Simulation summary

Pb₂Al intermetallic (#139)
functional: WC
computed band gap: 0.00 eV

Zn2NCl (R3m), +1% biaxial strain in the (0001) plane
functional: PBE+D3(BJ)
volume: 16.7 Å³/atom

bismuth ruthenium iron oxide (Bi₂RuFeO₆) (#146), -0.5% equibiaxial strain in (0001)
functional: MACE-MPA-0 (machine-learned potential)
volume: 12.9 Å³/atom

In₃GaSbAs₃ (#6), -2.25% equibiaxial strain in (001)
functional: PBE
energy relative to the unstrained cell: 8.989 meV/atom
mean in-plane stress, positive in tension: -2.177 GPa

InBP₂ (#160), -1.2% equibiaxial strain in (0001)
functional: r2SCAN
computed band gap: 0.00 eV

CdZnSeTe (P3m1), -4.5% uniaxial strain along [1-100]
functional: PET-MAD-S 1.6 (machine-learned potential)
energy relative to the unstrained cell: 10.01 meV/atom
uniaxial stress, positive in tension: -2.378 GPa

6H-GeC, relaxed from P63mc
functional: r2SCAN+D3(BJ)
remark: doubtful: it includes the strain energy of another functional's geometry
energy relative to the P63/mmc structure: -542.6 meV/atom

magnesium zinc selenide (MgZnSe₂) (#156), -1% strain applied along the [11̄00] axis
functional: PBE
mean transverse strain: 0.313 %

lead palladium arsenide (Pb₂Pd₃As) (#166)
functional: PET-MAD-S 1.6 (machine-learned potential)
bulk modulus: 102 GPa

cubic perovskite CsCdF₃ (#221), +3% equibiaxial strain in (111)
functional: PBE
mean electron mass: 0.41 m_e

Ti2N2ClBr (Pmm2)
functional: SevenNet-0+D3(BJ) (machine-learned potential)
lowest optical phonon at the zone centre (negative if imaginary): 59.48 cm⁻¹

Ge₃N₄ (#220), -0.75% equibiaxial strain in (111)
functional: PBEsol
energy relative to the unstrained cell: 1.879 meV/atom
mean in-plane stress, positive in tension: -3.355 GPa

ScB₂P₃ (#63)
functional: LDA
energy of formation: -0.29 eV/atom

InBNP (#160)
functional: PET-MAD-S 1.6 (machine-learned potential)
remark: without LO-TO splitting
top optical phonon: 916 cm-1

Al₃P₂As (#156), -0.5% strain applied along the [0001] axis
functional: PBEsol
static permittivity: 10.8

scandium aluminum nitride (Sc₅Al₂N₇) (#166), +1% equibiaxial strain in (0001)
functional: PBE
energy relative to the unstrained cell: 3.120 meV/atom
mean in-plane stress, positive in tension: 4.840 GPa